First-principles data

Ta3Mo2VC6 (Pm) by SevenNet-0 (machine-learned potential) (remark: without LO-TO splitting) -> highest phonon wavenumber at q = 0 (without LO–TO splitting) 608 cm^-1